| compound | space group | system | method | remark | result |
|---|---|---|---|---|---|
| HfMn2P2 | I4/mmm | (100) surface, 3.8 Å film | PBEsol+SOC | - | electronic density of states near the Fermi level (within about 0.2 eV) 0.690 states/eV per atom; largest local spin magnetic moment μ_spin 3.055 μ_B; largest absolute orbital contribution to an atom's magnetic moment 0.025 μ_B |
| SrCuGe | I41md | (110) surface, 7.6 Å film | r²SCAN+D3(BJ) | - | work function φ 3.40 eV |
| V₂Ta₃C₅ | - | (100) film, t_film ≈ 9 Å, surface ∥ parent {211}_cubic | v2-sregTM | - | electronic density of states near the Fermi level (within about 0.2 eV) 0.352 states/eV per atom |
| Ge₃Si₁₃ | P1, #1 | point defect Al_{Ge} (site 1 of 2), substituted fraction x = 1/6 | HSE06 | - | calculated widest gap in the density of states around E_F 0.925 eV; calculated occupied-unoccupied gap 0.000 eV |
| (112̄0) ScKS₂ surface | R3̄m, #166 | thickness t = 9.5 Å | r²SCAN | - | CBM depth below vacuum 2.69 eV |
| Pb2SnSTe2 | P3m1 | - | vdW-DF2 | - | calculated widest gap in the density of states around E_F 0.518 eV; calculated occupied-unoccupied gap 0.518 eV |
| Zr2PtSi2 | Immm | (100) surface, 5.7 Å film | HSE12 | - | work function φ 4.10 eV |
| In₄Y₃ | R3̄, #148 | point defect Cd_{In} (8-fold site), substituted fraction x = 1/16 | r²SCAN+SOC | - | electronic density of states near the Fermi level (within about 0.4 eV) 0.593 states/eV per atom |
| Ba2ThCu2S5 | C2/m | (010) surface, 6.1 Å film | r²SCAN | - | CBM depth below vacuum 3.01 eV |
| (001) ZrGe₃ surface | Cmcm, #63 | thickness t = 9.6 Å | HLE16 | - | calculated E_gap 0.00 eV |
| CdSiP2 | I-42d | Ni substituting for Cd, 1 in 10 | PBEsol | - | substitutional energy 0.67 eV |
| (010) Ag₂AuPt surface | C2/m, #12 | thickness t = 8.5 Å | r²SCAN | - | work function φ 4.62 eV |
| Y2AuP2O | C2/m | (110) surface, 3.8 Å film | HSE06 | - | E_vac − E_VBM 5.72 eV |
| (010) SnNb₂Hf surface | P2₁/m, #11 | thickness t = 3.6 Å | HSE12s | - | electronic density of states near the Fermi level (within about 0.2 eV) 0.850 states/eV per atom |
| MgZnGa | P-6m2 | (11-20) surface, 6.5 Å film | r²SCAN+D3(BJ) | - | E_surf 1.07 J/m^2 |
| B₅P₂AsBi₂ | P1, #1 | - | PBEsol | - | atomic volume 14.9 Å^3/atom |
| AgInSe₂ (silver indium selenide) | Pna2₁, #33 | (100) slab, thickness t = 7.3 Å | HISS | doubtful: it includes the strain energy of another functional's geometry | E_surf 0.34 J/m^2 |
| Pt₃Zr₂Si₄ | P2₁/c, #14 | point defect Si_{Pt}⁰ (7-fold site), 36-site supercell | r²SCAN+SOC | - | electronic density of states near the Fermi level (within about 0.4 eV) 0.322 states/eV per atom |
| Pt₅CrP | P4/mmm, #123 | point defect V_{Cr}⁰, 28-site supercell | PBEsol | - | mean outward displacement of first-shell atoms from the defect site -0.005 angstrom; largest displacement magnitude among host-lattice atoms 0.017 angstrom |
| NbYAsO | P4/nmm, #129 | - | r²SCAN | - | electronic density of states near the Fermi level (within about 0.2 eV) 0.512 states/eV per atom |
| BeCd2SeTe2 | I-4m2 | - | PET-OMat-S (machine-learned potential) | - | lowest ω_opt(Γ) (< 0 if imaginary) 42.10 cm-1 |
| Al₂CrZr₃C₂ | P3m1, #156 | point defect Al_{Zr}⁰ (site 1 of 3), 32-site supercell | r²SCAN | - | electronic density of states near the Fermi level (within about 0.4 eV) 0.381 states/eV per atom; spin polarization near E_F 10.65 %; total spin magnetic moment of the cell 8.018 μ_B; largest local spin magnetic moment μ_spin 2.234 μ_B |
| CdAs₂ (cadmium diarsenide) | P4₁2₁2, #92 | (001) slab, thickness t = 5.1 Å | LDA | doubtful: it includes the strain energy of another functional's geometry | E_surf 0.41 J/m^2 |
| Cd4ZnS5 | R3m | (11-20) surface, 8.1 Å film | HSE06 | - | calculated E_gap 2.76 eV |